formula  space group  method  states at Fermi level with spin-orbit coupling [per eV per atom]
FrCoAmS$_3$  Cmcm  r2SCAN+rVV10  0.49